Relaxed structures from a DFT study of Na on Zn's site at the threading edge (a-type) dislocation in ZnO (P63mc)

They can include metastable forms and reference structures, such as a clean host or a free molecule. Learned potentials proposed many of the starting structures, and made any amorphous part.

The defect in the dipole's cell (NaO340Zn339, charge -1), relaxed in r2SCAN:
680
Lattice="27.3351 0 0 1.646 28.0585 -0.0001 0 0 10.4225" pbc="T T T"
Zn 6.192 9.231 0.005
Zn 9.103 9.18 0.012
Zn 19.766 11.282 0
Zn 22.875 11.28 -0.001
Zn 7.667 12.106 0.009
Zn 6.098 14.917 0.003
Zn 9.222 14.909 0.005
Zn 4.519 17.717 -0.001
Zn 10.786 17.71 0.002
Zn 7.655 17.765 0.004
Zn 6.047 20.557 -0.001
Zn 9.254 20.558 0.001
Zn 21.322 19.557 0.124
O 6.188 9.27 1.946
O 21.316 14.117 1.948
O 24.361 14.235 1.948
O 19.824 17.031 1.931
O 22.807 17.006 1.927
O 16.867 17.342 1.943
O 25.761 17.327 1.938
O 21.325 19.95 1.929
O 18.558 20.183 1.938
O 24.064 20.163 1.933
O 27.073 20.349 1.935
O 15.542 20.362 1.94
O 19.637 0.18 1.97
O 23.029 0.209 1.979
O 16.247 0.263 1.982
O 26.462 0.339 1.979
O 12.824 0.448 1.984
O 2.578 0.522 1.985
O 9.399 0.638 1.992
O 6.006 0.665 1.993
O 17.959 2.924 1.978
O 21.329 2.893 1.977
O 24.717 2.95 1.98
O 14.571 3.041 1.983
O 0.808 3.087 1.983
O 11.143 3.247 1.991
O 4.261 3.295 1.992
O 7.702 3.462 2.007
O 19.666 5.637 1.977
O 22.998 5.641 1.976
O 16.333 5.711 1.978
O 26.352 5.725 1.978
O 2.414 5.894 1.98
O 12.966 5.865 1.982
O 9.527 6.149 1.997
O 5.877 6.204 1.998
O 21.326 8.436 1.97
O 18.145 8.488 1.971
O 24.511 8.489 1.97
O 15.011 8.635 1.97
O 27.652 8.644 1.968
O 11.968 8.85 1.966
O 3.355 8.88 1.96
O 9.124 9.228 1.954
O 19.77 11.297 1.963
O 22.872 11.295 1.962
O 16.702 11.448 1.964
O 25.945 11.444 1.962
O 1.62 11.695 1.959
O 13.691 11.68 1.963
O 4.569 12 1.953
O 10.744 11.97 1.958
O 7.668 12.121 1.962
O 18.277 14.25 1.951
O 15.283 14.513 1.956
O 27.354 14.514 1.952
O 3.011 14.775 1.956
O 12.294 14.758 1.96
O 6.095 14.923 1.964
O 9.227 14.916 1.966
O 1.435 17.57 1.952
O 13.86 17.566 1.955
O 4.518 17.717 1.963
O 10.788 17.712 1.965
O 7.656 17.764 1.968
O 2.862 20.479 1.956
O 6.05 20.548 1.966
O 12.43 20.485 1.96
O 9.252 20.551 1.968
O 17.76 22.925 1.967
O 24.812 22.891 1.963
O 14.337 23.137 1.969
O 28.261 23.098 1.965
O 4.305 23.233 1.972
O 7.649 23.286 1.976
O 10.984 23.254 1.975
O 19.59 25.536 1.975
O 22.976 25.515 1.973
O 16.149 25.719 1.973
O 26.426 25.655 1.97
O 2.54 25.836 1.976
O 12.727 25.91 1.98
O 5.957 25.97 1.982
O 9.341 25.996 1.984
O 21.285 22.709 2.252
Zn 23.058 21.841 2.54
Zn 19.499 21.885 2.545
Zn 16.019 22.189 2.549
Zn 26.563 22.169 2.543
Zn 19.637 2.047 2.593
Zn 16.242 2.138 2.598
Zn 23.032 2.082 2.597
Zn 26.457 2.215 2.6
Zn 12.816 2.329 2.601
Zn 2.576 2.404 2.603
Zn 9.38 2.53 2.606
Zn 6.015 2.556 2.607
Zn 17.984 4.79 2.601
Zn 21.332 4.759 2.601
Zn 24.69 4.818 2.602
Zn 14.62 4.91 2.603
Zn 0.748 4.957 2.603
Zn 11.198 5.118 2.608
Zn 4.198 5.166 2.609
Zn 7.698 5.365 2.612
Zn 19.721 7.498 2.608
Zn 22.933 7.503 2.607
Zn 16.534 7.565 2.608
Zn 26.128 7.579 2.607
Zn 1.921 7.71 2.605
Zn 13.414 7.689 2.608
Zn 4.928 7.905 2.606
Zn 10.394 7.871 2.609
Zn 18.189 10.342 2.608
Zn 21.321 10.291 2.608
Zn 24.457 10.344 2.607
Zn 15.115 10.489 2.606
Zn 27.538 10.498 2.604
Zn 3.21 10.729 2.596
Zn 12.107 10.702 2.6
Zn 6.149 11.095 2.615
Zn 9.164 11.06 2.619
Zn 19.754 13.145 2.6
Zn 22.877 13.143 2.599
Zn 16.69 13.301 2.597
Zn 25.953 13.297 2.595
Zn 13.698 13.539 2.596
Zn 1.61 13.553 2.593
Zn 4.598 13.842 2.607
Zn 10.71 13.814 2.609
Zn 7.658 13.958 2.617
Zn 21.308 15.954 2.588
Zn 18.238 16.098 2.584
Zn 24.395 16.081 2.582
Zn 15.283 16.376 2.588
Zn 27.352 16.376 2.585
Zn 3.022 16.628 2.598
Zn 12.278 16.612 2.601
Zn 6.099 16.773 2.609
Zn 9.208 16.766 2.611
Zn 22.778 18.841 2.567
Zn 19.854 18.871 2.573
Zn 16.988 19.21 2.568
Zn 25.634 19.193 2.563
Zn 1.33 19.432 2.584
Zn 13.957 19.428 2.587
Zn 4.469 19.577 2.597
Zn 7.651 19.624 2.603
Zn 10.828 19.571 2.6
Zn 2.636 22.336 2.579
Zn 12.643 22.342 2.584
Zn 5.986 22.414 2.593
Zn 9.312 22.415 2.595
Zn 21.279 24.611 2.59
Zn 17.839 24.794 2.562
Zn 24.72 24.755 2.559
Zn 14.403 25.007 2.586
Zn 28.183 24.966 2.583
Zn 4.275 25.105 2.593
Zn 11.018 25.125 2.597
Zn 7.654 25.157 2.6
Zn 19.576 27.414 2.581
Zn 22.978 27.39 2.579
Zn 26.414 27.528 2.591
Zn 16.146 27.596 2.593
Zn 2.535 27.713 2.596
Zn 12.72 27.791 2.599
Zn 5.967 27.851 2.601
Zn 9.344 27.874 2.605
Zn 7.643 8.383 2.79
O 21.308 15.929 4.541
O 18.223 16.072 4.543
O 24.408 16.057 4.54
O 19.845 18.817 4.515
O 22.78 18.791 4.508
O 16.986 19.189 4.538
O 25.635 19.174 4.533
O 19.637 2.073 4.582
O 23.034 2.108 4.584
O 16.239 2.162 4.587
O 26.459 2.244 4.586
O 2.578 2.428 4.593
O 12.812 2.351 4.592
O 9.382 2.535 4.601
O 6.012 2.56 4.601
O 17.985 4.807 4.582
O 21.332 4.778 4.581
O 24.69 4.838 4.582
O 14.62 4.928 4.586
O 0.748 4.977 4.585
O 11.194 5.135 4.596
O 4.205 5.186 4.596
O 7.703 5.327 4.614
O 19.721 7.504 4.575
O 22.932 7.51 4.575
O 16.535 7.568 4.574
O 26.125 7.584 4.572
O 1.915 7.712 4.567
O 13.415 7.69 4.571
O 4.911 7.905 4.56
O 10.399 7.87 4.566
O 7.63 8.064 4.624
O 18.183 10.336 4.571
O 21.32 10.288 4.571
O 24.461 10.339 4.57
O 15.106 10.479 4.571
O 27.545 10.489 4.568
O 3.218 10.729 4.563
O 12.097 10.698 4.568
O 6.169 11.046 4.562
O 9.14 11.003 4.568
O 19.748 13.133 4.561
O 22.882 13.13 4.56
O 16.675 13.284 4.561
O 25.967 13.282 4.558
O 1.625 13.541 4.562
O 13.683 13.525 4.566
O 4.615 13.819 4.565
O 10.691 13.788 4.569
O 7.658 13.932 4.571
O 15.273 16.359 4.558
O 27.36 16.36 4.554
O 3.033 16.611 4.564
O 12.266 16.593 4.568
O 6.104 16.758 4.572
O 9.202 16.75 4.573
O 1.334 19.416 4.558
O 13.952 19.411 4.562
O 4.471 19.568 4.57
O 7.651 19.617 4.576
O 10.825 19.561 4.573
O 19.416 21.904 4.603
O 23.148 21.868 4.603
O 15.984 22.189 4.558
O 26.6 22.173 4.554
O 2.648 22.34 4.572
O 12.631 22.344 4.575
O 5.988 22.419 4.579
O 9.309 22.42 4.581
O 21.278 24.645 4.624
O 17.819 24.826 4.565
O 24.74 24.791 4.563
O 14.394 25.026 4.579
O 28.192 24.991 4.576
O 4.278 25.124 4.582
O 11.014 25.139 4.585
O 7.654 25.172 4.586
O 19.57 27.444 4.578
O 22.983 27.421 4.576
O 16.139 27.624 4.586
O 26.421 27.561 4.583
O 2.539 27.741 4.586
O 12.716 27.809 4.59
O 5.967 27.869 4.591
O 9.342 27.889 4.594
Zn 19.636 0.18 5.197
Zn 23.019 0.216 5.195
Zn 16.256 0.269 5.196
Zn 26.455 0.358 5.2
Zn 2.575 0.542 5.204
Zn 12.83 0.46 5.202
Zn 9.403 0.643 5.207
Zn 6.005 0.672 5.208
Zn 17.962 2.929 5.201
Zn 21.326 2.899 5.201
Zn 14.574 3.05 5.201
Zn 24.712 2.96 5.201
Zn 0.806 3.104 5.201
Zn 4.265 3.316 5.202
Zn 11.143 3.26 5.202
Zn 7.702 3.441 5.206
Zn 19.665 5.637 5.201
Zn 22.997 5.643 5.201
Zn 16.33 5.709 5.197
Zn 26.355 5.727 5.194
Zn 2.433 5.899 5.179
Zn 12.954 5.864 5.185
Zn 9.491 6.172 5.166
Zn 5.931 6.251 5.158
Zn 21.325 8.43 5.208
Zn 18.145 8.479 5.208
Zn 24.509 8.482 5.207
Zn 15.014 8.622 5.207
Zn 27.647 8.633 5.205
Zn 11.978 8.843 5.206
Zn 3.339 8.877 5.203
Zn 6.192 9.231 5.216
Zn 9.104 9.18 5.224
Zn 19.767 11.288 5.211
Zn 22.875 11.286 5.211
Zn 16.696 11.437 5.208
Zn 25.951 11.435 5.206
Zn 1.621 11.689 5.201
Zn 13.688 11.671 5.205
Zn 10.73 11.949 5.209
Zn 4.578 11.983 5.206
Zn 7.667 12.106 5.22
Zn 21.316 14.102 5.207
Zn 18.263 14.236 5.201
Zn 24.374 14.223 5.199
Zn 15.274 14.508 5.196
Zn 27.362 14.511 5.194
Zn 12.283 14.746 5.206
Zn 3.02 14.766 5.203
Zn 6.097 14.917 5.214
Zn 9.223 14.909 5.216
Zn 19.807 16.995 5.19
Zn 22.823 16.974 5.187
Zn 16.864 17.347 5.185
Zn 25.763 17.335 5.181
Zn 1.435 17.567 5.198
Zn 13.859 17.56 5.201
Zn 4.517 17.717 5.21
Zn 10.788 17.71 5.213
Zn 7.655 17.765 5.215
Zn 18.569 20.179 5.164
Zn 24.05 20.158 5.159
Zn 15.559 20.364 5.191
Zn 27.054 20.354 5.187
Zn 2.85 20.485 5.202
Zn 12.441 20.488 5.205
Zn 6.045 20.556 5.21
Zn 9.256 20.557 5.212
Zn 21.282 22.714 5.162
Zn 17.766 22.945 5.174
Zn 24.805 22.911 5.173
Zn 14.353 23.147 5.191
Zn 28.244 23.114 5.187
Zn 4.296 23.249 5.201
Zn 7.649 23.299 5.206
Zn 10.993 23.266 5.204
Zn 19.588 25.538 5.189
Zn 22.977 25.517 5.188
Zn 16.162 25.729 5.194
Zn 26.411 25.668 5.192
Zn 2.532 25.856 5.2
Zn 12.735 25.921 5.202
Zn 5.954 25.986 5.205
Zn 9.344 26.008 5.207
Zn 21.322 19.672 5.362
O 19.824 17.031 7.138
O 22.808 17.006 7.134
O 25.765 17.327 7.147
O 24.079 20.139 7.105
O 18.547 20.162 7.112
O 27.076 20.35 7.149
O 19.637 0.173 7.186
O 23.027 0.207 7.184
O 16.249 0.262 7.187
O 26.462 0.34 7.19
O 12.824 0.448 7.194
O 2.578 0.522 7.196
O 9.399 0.639 7.203
O 6.006 0.665 7.203
O 17.961 2.922 7.189
O 21.328 2.892 7.188
O 24.716 2.949 7.19
O 14.571 3.041 7.193
O 0.807 3.087 7.194
O 11.143 3.247 7.202
O 4.261 3.295 7.203
O 7.702 3.462 7.218
O 19.666 5.637 7.188
O 22.997 5.64 7.188
O 16.334 5.71 7.189
O 26.352 5.724 7.188
O 2.414 5.894 7.191
O 12.966 5.864 7.193
O 9.527 6.149 7.208
O 5.877 6.204 7.208
O 21.326 8.436 7.181
O 18.145 8.488 7.182
O 24.511 8.489 7.181
O 15.011 8.634 7.181
O 27.652 8.644 7.178
O 11.968 8.85 7.177
O 3.355 8.88 7.171
O 9.124 9.228 7.165
O 6.188 9.27 7.157
O 19.77 11.298 7.174
O 22.872 11.295 7.173
O 16.702 11.448 7.175
O 25.945 11.444 7.172
O 1.621 11.695 7.17
O 13.691 11.68 7.174
O 4.569 12 7.164
O 10.744 11.97 7.169
O 7.668 12.121 7.173
O 21.316 14.118 7.16
O 24.362 14.235 7.158
O 18.276 14.25 7.161
O 15.283 14.513 7.166
O 27.355 14.513 7.162
O 3.011 14.775 7.167
O 12.293 14.758 7.171
O 6.095 14.922 7.175
O 9.227 14.916 7.177
O 16.864 17.342 7.151
O 1.437 17.569 7.162
O 13.859 17.565 7.166
O 4.519 17.717 7.173
O 10.788 17.712 7.176
O 7.656 17.764 7.179
O 21.328 19.962 7.197
O 15.54 20.363 7.154
O 2.864 20.478 7.166
O 6.05 20.548 7.177
O 12.429 20.484 7.17
O 9.252 20.55 7.178
O 21.281 22.73 7.188
O 17.735 22.938 7.153
O 24.837 22.902 7.151
O 14.333 23.138 7.173
O 28.265 23.099 7.168
O 4.306 23.233 7.181
O 7.649 23.286 7.186
O 10.983 23.254 7.184
O 19.567 25.538 7.174
O 22.999 25.515 7.173
O 16.146 25.72 7.185
O 26.428 25.655 7.182
O 2.542 25.836 7.186
O 12.726 25.911 7.19
O 5.957 25.97 7.192
O 9.341 25.996 7.195
Zn 23.115 21.835 7.729
Zn 19.445 21.883 7.736
Zn 19.637 2.043 7.807
Zn 16.243 2.135 7.808
Zn 23.031 2.078 7.807
Zn 26.456 2.216 7.81
Zn 12.816 2.329 7.812
Zn 2.576 2.404 7.814
Zn 9.38 2.53 7.817
Zn 6.015 2.556 7.817
Zn 17.985 4.788 7.813
Zn 21.331 4.758 7.813
Zn 24.69 4.817 7.813
Zn 14.62 4.909 7.813
Zn 0.747 4.957 7.813
Zn 11.199 5.118 7.819
Zn 4.198 5.166 7.82
Zn 7.698 5.365 7.823
Zn 19.721 7.497 7.819
Zn 22.932 7.502 7.818
Zn 16.535 7.564 7.819
Zn 26.128 7.578 7.817
Zn 1.921 7.71 7.816
Zn 13.414 7.689 7.819
Zn 4.928 7.905 7.817
Zn 10.394 7.871 7.82
Zn 18.189 10.342 7.818
Zn 21.321 10.291 7.818
Zn 24.457 10.344 7.817
Zn 15.115 10.489 7.816
Zn 27.538 10.498 7.814
Zn 3.21 10.729 7.808
Zn 12.107 10.702 7.811
Zn 6.149 11.095 7.826
Zn 9.164 11.06 7.83
Zn 19.754 13.146 7.809
Zn 22.877 13.143 7.808
Zn 16.69 13.302 7.807
Zn 25.953 13.297 7.805
Zn 13.698 13.539 7.807
Zn 1.61 13.552 7.804
Zn 4.598 13.841 7.818
Zn 10.71 13.814 7.82
Zn 7.658 13.958 7.829
Zn 21.309 15.957 7.797
Zn 18.238 16.1 7.79
Zn 24.396 16.082 7.788
Zn 15.282 16.376 7.799
Zn 27.353 16.375 7.796
Zn 3.023 16.628 7.81
Zn 12.278 16.611 7.813
Zn 6.099 16.773 7.821
Zn 9.208 16.766 7.822
Zn 22.791 18.838 7.78
Zn 19.844 18.869 7.785
Zn 16.986 19.21 7.788
Zn 25.638 19.192 7.784
Zn 1.333 19.43 7.796
Zn 13.955 19.427 7.8
Zn 4.47 19.577 7.808
Zn 7.651 19.624 7.814
Zn 10.828 19.571 7.811
Zn 16.009 22.19 7.771
Zn 26.573 22.171 7.764
Zn 2.637 22.336 7.788
Zn 12.642 22.342 7.793
Zn 5.986 22.414 7.803
Zn 9.312 22.415 7.805
Zn 21.278 24.625 7.787
Zn 17.83 24.794 7.794
Zn 24.729 24.754 7.791
Zn 14.4 25.006 7.797
Zn 28.186 24.965 7.793
Zn 4.275 25.105 7.803
Zn 11.017 25.124 7.808
Zn 7.654 25.157 7.81
Zn 19.573 27.407 7.806
Zn 22.98 27.383 7.805
Zn 26.413 27.53 7.8
Zn 16.147 27.598 7.801
Zn 2.535 27.714 7.806
Zn 12.72 27.791 7.809
Zn 5.967 27.851 7.811
Zn 9.344 27.874 7.815
Zn 7.643 8.383 8.002
O 24.421 16.037 9.747
O 19.806 18.779 9.725
O 22.821 18.752 9.718
O 19.203 21.84 9.7
O 23.366 21.801 9.697
O 21.277 24.839 9.731
O 19.637 2.081 9.794
O 23.042 2.122 9.794
O 16.232 2.176 9.796
O 26.463 2.248 9.797
O 2.58 2.43 9.804
O 12.808 2.355 9.803
O 9.38 2.537 9.812
O 6.012 2.562 9.812
O 17.984 4.809 9.794
O 21.333 4.78 9.793
O 24.693 4.843 9.793
O 14.617 4.932 9.797
O 0.749 4.979 9.796
O 11.192 5.136 9.807
O 4.205 5.186 9.807
O 7.702 5.328 9.825
O 19.721 7.503 9.786
O 22.932 7.51 9.786
O 16.534 7.567 9.785
O 26.127 7.585 9.782
O 1.917 7.712 9.778
O 13.412 7.691 9.781
O 4.911 7.905 9.771
O 10.399 7.871 9.777
O 7.63 8.064 9.836
O 18.182 10.333 9.782
O 21.32 10.285 9.781
O 24.462 10.336 9.78
O 15.104 10.476 9.781
O 27.548 10.486 9.778
O 3.22 10.727 9.774
O 12.094 10.697 9.779
O 6.169 11.046 9.773
O 9.139 11.003 9.779
O 19.746 13.125 9.771
O 22.883 13.123 9.77
O 16.669 13.276 9.771
O 25.973 13.273 9.768
O 1.629 13.537 9.772
O 13.678 13.521 9.776
O 4.617 13.818 9.776
O 10.689 13.787 9.78
O 7.658 13.931 9.782
O 21.307 15.917 9.752
O 18.209 16.053 9.75
O 15.261 16.348 9.768
O 27.373 16.349 9.764
O 3.038 16.61 9.776
O 12.261 16.592 9.779
O 9.201 16.75 9.784
O 6.105 16.758 9.783
O 25.667 19.149 9.751
O 16.954 19.164 9.756
O 1.349 19.412 9.769
O 13.937 19.407 9.773
O 4.477 19.567 9.781
O 7.651 19.617 9.786
O 10.819 19.561 9.784
O 15.936 22.194 9.773
O 26.648 22.179 9.768
O 2.663 22.342 9.781
O 12.615 22.345 9.784
O 5.992 22.419 9.789
O 9.305 22.42 9.791
O 17.811 24.837 9.794
O 24.747 24.802 9.792
O 14.385 25.033 9.79
O 28.2 24.998 9.787
O 4.281 25.126 9.793
O 11.01 25.142 9.796
O 7.654 25.173 9.797
O 19.549 27.483 9.795
O 23.004 27.461 9.793
O 16.131 27.632 9.795
O 26.429 27.569 9.792
O 2.543 27.746 9.796
O 12.712 27.813 9.801
O 5.968 27.871 9.802
O 9.34 27.891 9.805
Na 21.289 22.666 10.346
Zn 19.636 0.179 10.398
Zn 23.035 0.231 10.41
Zn 16.241 0.284 10.411
Zn 26.461 0.362 10.411
Zn 2.578 0.545 10.416
Zn 12.824 0.465 10.413
Zn 9.4 0.646 10.418
Zn 6.005 0.674 10.419
Zn 17.96 2.929 10.411
Zn 21.328 2.899 10.41
Zn 24.718 2.967 10.412
Zn 0.809 3.106 10.413
Zn 14.568 3.056 10.413
Zn 4.266 3.317 10.413
Zn 11.14 3.262 10.413
Zn 7.702 3.443 10.417
Zn 19.665 5.636 10.412
Zn 22.997 5.642 10.411
Zn 16.329 5.708 10.408
Zn 26.358 5.729 10.405
Zn 2.434 5.899 10.391
Zn 12.951 5.867 10.396
Zn 9.489 6.173 10.378
Zn 5.931 6.251 10.369
Zn 21.325 8.427 10.42
Zn 18.145 8.476 10.419
Zn 24.51 8.479 10.418
Zn 15.013 8.62 10.418
Zn 27.649 8.632 10.416
Zn 11.976 8.843 10.418
Zn 3.34 8.877 10.414
Zn 16.693 11.43 10.42
Zn 25.953 11.429 10.418
Zn 1.623 11.686 10.413
Zn 13.686 11.669 10.416
Zn 10.73 11.949 10.42
Zn 4.578 11.983 10.417
Zn 21.315 14.089 10.417
Zn 18.258 14.221 10.414
Zn 24.379 14.208 10.412
Zn 15.269 14.5 10.408
Zn 27.366 14.503 10.406
Zn 12.281 14.745 10.417
Zn 3.021 14.765 10.414
Zn 22.834 16.938 10.403
Zn 19.794 16.96 10.406
Zn 16.853 17.328 10.397
Zn 25.773 17.316 10.393
Zn 1.439 17.565 10.409
Zn 13.855 17.559 10.412
Zn 24.084 20.14 10.384
Zn 18.536 20.161 10.388
Zn 15.545 20.365 10.396
Zn 27.069 20.356 10.393
Zn 2.858 20.487 10.413
Zn 12.433 20.49 10.416
Zn 17.737 22.938 10.386
Zn 24.834 22.905 10.383
Zn 28.268 23.123 10.404
Zn 14.328 23.157 10.407
Zn 4.304 23.252 10.414
Zn 7.648 23.301 10.418
Zn 10.984 23.269 10.416
Zn 22.963 25.537 10.387
Zn 19.6 25.558 10.389
Zn 16.154 25.737 10.404
Zn 26.419 25.676 10.402
Zn 2.538 25.862 10.411
Zn 12.729 25.927 10.413
Zn 5.955 25.989 10.417
Zn 9.342 26.011 10.418
